Calculated properties

Rb2CrCl4 (space group Cmce) | r2SCAN+U+rVV10 | electron mass (along c): 1.1 m_e | electron mass (along b): 1.2 m_e | electron mass (along a): 6.5 m_e
orthorhombic Ba2GaTiSe5 (space group #36) | r2SCAN+rVV10 | largest spin moment within a sphere: 0.85 μB | mean spin splitting in the top 1 eV of filled states: 0.001 eV | mean spin splitting in the bottom 1 eV of empty states: 0.006 eV | best other order less best altermagnet: -0.1 meV per magnetic atom
monoclinic Rb2SnCl4F2 (space group #12) | r2SCAN+rVV10 | volume: 24.3 Å³ per atom
orthorhombic La2NiSe (space group #63) | r2SCAN+rVV10 | states at the Fermi level: 0.61 per eV per atom